First-principles data

According to r2SCAN, the (130) surface of Zr3SiN (space group Cmcm) has a surface energy of 1.72 J m⁻².
Experiment gives Al2HgS4 (tetragonal, chalcopyrite type, I-4) a density of 4.11 g/cm³ (X-ray density). According to r²SCAN+rVV10, Al2HgS4 (space group P-42c) has a ρ of 4.07 g/cc, an E_hull (compound itself excluded from the hull) of 11 meV/atom and a cohesive energy of 3.91 eV/atom.